DFT results

Calculations on Hg substituting for In (HgIn) (site 3 of 3) in GaIn3Se4 (Cm, monoclinic) (substituted fraction x = 1/12) with r2SCAN+D3(BJ) yield a lattice constant a of 7.971 Å, a lattice constant b of 32.95 Å, a lattice constant c of 3.968 Å, a mean distance from the doped site to its 4 nearest neighbours of 2.673 Å and a change in volume per atom of -0.573 %.
With r2SCAN meta-GGA, we obtain for O4TiV (I41md, tetragonal) a lattice constant a of 6.445 Å and a lattice constant c of 5.852 Å.
With r2SCAN meta-GGA, we obtain for C5OTi6 (C2/m, monoclinic) a lattice constant a of 5.291 Å, a lattice constant b of 9.159 Å and a lattice constant c of 5.287 Å.
Calculations on CoPt4Zn3 (Fmmm, orthorhombic) with r2SCAN meta-GGA yield a lattice constant a of 5.639 Å, a lattice constant b of 5.642 Å, a lattice constant c of 14.12 Å, a density of 15.31 g/cm³, a mean distance to the nearest neighbour of 2.656 Å and a mean distance from Co to its 12 nearest neighbours of 2.708 Å.
With r2SCAN meta-GGA, we obtain for P substituting for N (PN) (site 3 of 3) in Hf3N6TiZr2 (P-3m1, trigonal) (substituted fraction x = 1/24) a lattice constant a of 3.212 Å, a lattice constant c of 15.71 Å, a mean distance from the doped site to its 6 nearest neighbours of 2.411 Å and a change in volume per atom of 2.280 %.
Calculations on PtSeTe (C2/m, monoclinic) with DFT (PBEsol) yield a lattice constant a of 12.18 Å, a lattice constant b of 3.898 Å, a lattice constant c of 6.742 Å, a density of 9.859 g/cm³, a mean distance to the nearest neighbour of 2.577 Å and a β of the conventional cell of 122.3 °.
With r2SCAN meta-GGA, we obtain for Ba5F2N4Ta (Amm2, orthorhombic) a lattice constant a of 7.936 Å, a lattice constant b of 10.39 Å and a lattice constant c of 6.356 Å.
Calculations on S substituting for O (SO) (site 1 of 3) in brownmillerite In2O5Sr2 (substituted fraction x = 1/20) with r2SCAN meta-GGA yield a lattice constant a of 16.22 Å, a lattice constant b of 6.065 Å, a lattice constant c of 5.884 Å, a mean distance from the doped site to its 2 nearest neighbours of 2.459 Å and a change in volume per atom of 2.458 %.